Simulation summary

Ti2N2O (space group Cmc21)
functional: r2SCAN meta-GGA
bulk modulus: 96 GPa

BAlSb2 (space group P-4m2)
functional: revPBE+D3(BJ)
bulk modulus: 74 GPa

NbCd3 (space group Pm-3m)
functional: DFT (PBEsol)
bulk modulus: 113 GPa

Mg6S5Te (space group P3m1)
functional: SevenNet-l3i5 (machine-learned potential)
bulk modulus: 51 GPa

Al3NPAs (space group P3m1)
functional: DFT (PBEsol)
bulk modulus: 94 GPa

WIr3O8 (space group P2/m)
functional: PET-OMat-S (machine-learned potential)
bulk modulus: 254 GPa

LuGaAl2O6 (space group R3)
functional: MACE-MPA-0 (machine-learned potential)
bulk modulus: 190 GPa

Hf3SSe5 (space group P3m1)
functional: PET-OMAD-S+D3(BJ) (machine-learned potential)
bulk modulus: 44 GPa

nickel monoxide (space group R-3m)
functional: rigid-ion Morse (force field)
bulk modulus: 193 GPa
observed: bulk modulus 173.3 GPa (trigonal, single crystal, 296 K, adiabatic, Hill average, ultrasonic pulse)

CdZn3SeTe3 (space group P3m1)
functional: DFT (PBEsol)
bulk modulus: 49 GPa

In3NPAs (space group P3m1)
functional: PET-OMAD-S (machine-learned potential)
bulk modulus: 72 GPa

Ga4P2AsSb (space group Amm2)
functional: DFT (PBE)
bulk modulus: 62 GPa

ordered Sc0.5Al0.5N (space group R-3m)
functional: MACE-MPA-0 (machine-learned potential)
bulk modulus: 215 GPa

In2GaAs3 (space group I-4m2)
functional: revPBE+D3
bulk modulus: 57 GPa

K3Fe2Cl7 (space group I4/mmm)
functional: PET-OMat-S (machine-learned potential)
bulk modulus: 22 GPa

NiZnTe2 (space group R3m)
functional: SevenNet-0 (machine-learned potential)
bulk modulus: 42 GPa

Cu3PS3 (space group R3c)
functional: PET-OMat-S (machine-learned potential)
bulk modulus: 46 GPa

PbHg2SSe2 (space group P-3m1)
functional: PET-OMAD-S (machine-learned potential)
bulk modulus: 64 GPa

CsKNiF6 (space group F-43m)
functional: DFT (PBE)
bulk modulus: 16 GPa

Ga3As2Sb (space group Imm2), in the In3As2Sb lattice
functional: PET-OMat-S (machine-learned potential)
bulk modulus: 17 GPa

Cd6S5Se (space group P3m1)
functional: PET-MAD-S 1.6+D3(BJ) (machine-learned potential)
bulk modulus: 60 GPa

ZrO2 (space group Fm-3m), on the lattice of CeO2
functional: r²SCAN+rVV10
bulk modulus: 102 GPa
observed: ZrO2 (cubic, Fm-3m): bulk modulus 239 GPa (film, nanostructure, nanocrystalline, 5-10 nm grains, stabilizer-free, derived from indentation, nanoindentation)

Ir6TaGeSi (space group P-6)
functional: MACE-MPA-0 (machine-learned potential)
bulk modulus: 298 GPa

GeZr3O8 (space group R-3m)
functional: SevenNet-0 (machine-learned potential)
bulk modulus: 210 GPa